First-principles data

We ran RPBE on O at the Σ17 (530)[001] symmetric tilt boundary in bcc Mo (one impurity atom per 0.87 nm²) (remark: the same calculation in r2SCAN missed its lab check) and found that its ΔE_seg for the lowest-energy segregation site, bulk Mo interstitial reference (negative = attractive) is -2.09 eV.